DFT results

With r²SCAN+rVV10, we obtain for the cubic Lu2Ti2O7(100)/tetragonal HfO2(001) interface a work of separation of 2.16 J/m², a shortest distance across of 2.00 Å and an interface dipole of -0.52 eV. With r²SCAN+rVV10, we obtain for the tetragonal TiAlN2(001) [rock salt (100)]/cubic CdSe(110) interface (remark: this method failed a lab check: work of separation) a work of separation of 0.98 J/m². Calculations on the orthorhombic Sr2Si(001)/cubic GeTe(100) interface with r²SCAN+rVV10 yield a work of separation of 1.21 J/m², a shortest distance across of 2.41 Å and an interface dipole of -1.75 eV. Calculations on P-6m2 ZrTe(10-10) on Cmcm Sr2Ta2O7(010) with r²SCAN+rVV10 (remark: this method failed a lab check: work of separation) yield a work of separation of 0.40 J/m².